Calculated properties

r2SCAN meta-GGA run on SnMnO4 in P21/c finished: electron band mass = 0.94 m₀
HSE06 hybrid DFT run on PbHg2MgTe4 in R3m finished: theoretical E_gap = 0.83 eV
MS-B86bl run on Co2AgNi5 in P2, (001)-plane biaxial strain: +1.5% finished: magnetic moment per atom = 0.88 Bohr magnetons per atom
r2SCAN+rVV10 run on TaZr2S2Se4 in P3m1, at the lattice parameters of TaMo2S2Se4 finished: DOS within ~0.2 eV of EF = 0.424 states/eV per atom
SCAN run on Be2Zn3Se2Te3 in R3m (remark: doubtful: it includes the strain energy of another functional's geometry) finished: ΔHf = -0.54 eV/atom
PBEsol+DMFT run on Hf4Mn in Ibam, (001)-plane biaxial strain: -0.5% finished: highest long-lived on-site d-electron moment in the paramagnetic (PM) phase = 0.530 Bohr magnetons, largest instantaneous d-shell magnetic moment = 2.024 Bohr magnetons, ratio of the quasiparticle effective mass to the band mass = 1.203
r2SCAN meta-GGA run on WCu3 in I4/mmm finished: reflectance (589 nm) = 53.12 %, real refractive index (589 nm) = 3.088, extinction coefficient κ (λ = 589 nm) = 3.104, real refractive index (193 nm) = 1.641, extinction coefficient κ (λ = 193 nm) = 1.554
r2SCAN+D3(BJ) run on Ti2Pt3S4Se6 in P3m1, at 4 GPa finished: unit cell dimension a = 3.580 angstrom, lattice constant c = 25.69 angstrom, mass density = 7.471 g/cm^3, average nearest-neighbor distance ⟨dNN⟩ = 2.457 angstrom, d_min(Se–first shell) = 2.466 angstrom, longest Se–X distance (X = first-shell neighbor) = 2.572 angstrom
HSE06 hybrid DFT run on Bi2SbTe4 in Imma finished: ΔHf = -0.13 eV/atom
r2SCAN meta-GGA run on Mg3P2O8 in Cmce, on the lattice of Mg3V2O8 finished: theoretical E_gap = 4.92 eV
DFT-LDA run on Ag2Sc2Te3Se in Pc finished: reciprocal of the direction-averaged inverse hole effective mass = 1.130 m₀
HSE06 hybrid DFT run on Cu2SnTe3 in Cm, chemically ordered, Cm (remark: doubtful: it includes the strain energy of another functional's geometry) finished: ΔHf = -0.19 eV/atom [experiment: Cu2SnTe3 (phase not stated): formation enthalpy = -118.7 kJ/mol, or -0.205 eV/atom (298 K, EMF)]
DFT (PBEsol) run on SnSi7 in I-42m (remark: without LO-TO splitting) finished: highest Γ-point phonon frequency = 500 cm^-1
DFT (PBEsol) run on Sr3MoO6 in C2/m, -1.5% uniaxial deformation along [010] finished: strain-induced change in total energy = 1.320 meV/atom, stress along the uniaxial loading direction (positive for tension) = -1.816 GPa
r2SCAN+D3(BJ) run on Lu2Br5 in P21/m, -3% uniaxial deformation along [010] finished: strain-induced change in total energy = 5.457 meV/atom, stress along the uniaxial loading direction (positive for tension) = -2.131 GPa
r2SCAN+D3(BJ) run on barium digermanide (BaGe2) in P-3m1 finished: DOS within ~0.2 eV of EF = 0.105 states/eV per atom
PBEsol+DMFT run on FePt3B4 in Pmm2 finished: theoretical E_gap = 0.00 eV
PET-OMat-S (machine-learned potential) run on Li2MnSnSe4 in I-4 finished: mean atomic volume = 26.1 Å³ per atom
HSE06 hybrid DFT run on Ba2LaTaO6 in C2/m, +0.5% uniaxial deformation along [100] finished: theoretical Eg (direct) = 5.170 eV
PET-OMat-S (machine-learned potential) run on La2PdPtGa2N2 in P21/m finished: mean atomic volume = 17.9 Å³ per atom
PET-OMAD-S+D3(BJ) (machine-learned potential) run on Ag4Cl2IBr in I-4 finished: ΔHf = -0.34 eV/atom
HSE06 hybrid DFT run on LiNi4Sb2 in R-3m finished: mean atomic volume = 15.2 Å³ per atom
r2SCAN meta-GGA run on Cd3Zn2Se2Te3 in R3m, +4.5% shear strain between [1-100] and [0001] finished: electron band mass = 0.10 m₀
vdW-DF2 run on HfZr7Si8 in Cm finished: DOS within ~0.4 eV of EF = 0.310 states/eV per atom
DFT (PBEsol) run on Fe3PtNi12 in P4/mmm finished: DOS within ~0.4 eV of EF = 1.011 states/eV per atom, spin polarisation of the electronic states near the Fermi level = -50.50 %, G_Hill = 106.1 GPa, Hill-averaged Young's modulus = 275.7 GPa, C11 = 316.9 GPa, C12 = 186.6 GPa
SG4 run on SnTe3 in P4/nmm (remark: doubtful) finished: DOS within ~0.2 eV of EF = 0.461 states/eV per atom
PET-OMat-S (machine-learned potential) run on Rb4CuAgP2 in Cm finished: shear sound speed (polycrystalline) = 1.427 km/s, Debye temperature from elastic constants = 150.6 K
DD-RSH-CAM run on InAlSe3 in Cmc21, (010)-plane biaxial strain: +3% finished: theoretical Eg (direct) = 2.085 eV
DFT (PBEsol) run on RbBrCl2 in R-3m finished: Debye temperature from elastic constants = 147.6 K
optB86b-vdW run on C8H6O4S2W in P-1 finished: electron band mass = 3.25 m₀
AM05 run on β-PtZr finished: DOS within ~0.2 eV of EF = 1.043 states/eV per atom, Fermi velocity averaged over the Fermi surface = 5.450 10⁵ m/s
r2SCAN meta-GGA run on RuSbP in Pmn21 finished: ΔHf = -0.43 eV/atom